Computed values

[r2SCAN meta-GGA] ZnTi₂₈N₃₅ (I4/m, tetragonal): volume per atom = 10.1 Å^3/atom
[r2SCAN+rVV10] Hf₁₀PdZn₃Pb₂ (Amm2, orthorhombic): volume per atom = 20.8 Å^3/atom
[TDDFT on the F centre (PBE0, in an embedded cluster)] Na2O (Fm-3m): TDDFT mean energy of the F-centre absorption band = 3.27 eV, lowest F-center absorption energy (TDDFT) = 3.27 eV, F-centre absorption band splitting by time-dependent density functional theory = 0.00 eV
[r2SCAN meta-GGA] Tb₂CdS₄ (Fd-3m, cubic): B0 = 68 GPa